{"formula": "Sn_In with added F near the a-HfO2/a-In2O3 interface", "case": "a-In2O3 side of interface 1, d = 6.6 Å", "xc": "TASK", "remark": "one site in one model; the glass itself may hold the carrier; the passivant doesn't stay bonded at the defect; includes a wider rearrangement of the stack; involves a charge at which the stack's own anions bond to each other; the same calculation in HSE06 missed its lab check", "thermodynamic transition level ε(+2/0) relative to the valence band maximum of amorphous In2O3 [eV]": 0.88}